First-principles data

HSE06 on r2SCAN geometries run on F-43m SiGe host with cadmium incorporated at 3.12% of the silicon lattice positions (7.3×10²⁰ cm⁻³), ordered alloy, periodic array of neutral dopants, at the undoped r2SCAN lattice, no spin-orbit coupling (remark: not checked against measurements; its carriers are neither clearly free nor bound) finished: shift of the conduction band edge on doping (aligned at the host's cores) = 0.067 eV, spectral weight kept by the conduction band edge = 97 %, share of the conduction band edge on Cd = 0.9 %
LAK on r2SCAN geometries run on diamond (Fd-3m structure) in which gallium substitutes for 3.12% of the carbon atoms (5.5×10²¹ impurities per cubic centimeter), periodic array of neutral dopants, at the undoped r2SCAN lattice, no spin-orbit coupling (remark: not checked against measurements; its carriers are neither clearly free nor bound) finished: shift of the conduction band edge on doping (aligned at the host's cores) = 0.228 eV, spectral weight kept by the conduction band edge = 86 %, share of the conduction band edge on Ga = 5.5 %
HSE06 on r2SCAN geometries run on Cd-substituted 4H-SiC (P63mc, 2.78% of Si atoms replaced, dopant density 1.3×10²¹ cm⁻³), periodic array of neutral dopants, site beside 4 C (hexagonal), at the undoped r2SCAN lattice, site symmetry 3m, no spin-orbit coupling (remark: not checked against measurements; another form is close in energy, and other methods may prefer it) finished: shift of the conduction band edge on doping (aligned at the host's cores) = 0.136 eV, spectral weight kept by the conduction band edge = 95 %, share of the conduction band edge on Cd = 1.5 %, spin splitting of the conduction band edge (minority minus majority) = 0.027 eV